| crystal | symmetry | system | theory | result |
|---|---|---|---|---|
| thallium arsenic selenide | R3m, #160 | neutral vacant Tl site (Va_Tl), 28-atom cell, chemical potentials of the pure elements | MACE-MPA-0 (machine-learned potential) | defect formation energy 0.71 eV |
| GeHf6Sn2 | - | (10-10)-oriented film, slab thickness of about 13 Å, indexed in the ordered cell, Sn atoms nearest the surface replaced with Zn | GGA-PBEsol | work function 3.81 eV |
| Sc4Co3Zn | P4/mmm | In substituting for Zn, 1 in 4 | r2SCAN meta-GGA | lattice constant a 3.184 Å; lattice constant c 13.08 Å; mean distance from the doped site to its 14 nearest neighbours 3.085 Å; change in volume per atom 1.649 % |
| C3Si2Ti | P3m1, #156 | neutral antisite Si on the C sublattice (Si_C) (next to 1 Si and 3 Ti), 54-atom cell, chemical potentials of the pure elements | MACE-MPA-0 (machine-learned potential) | defect formation energy 2.82 eV |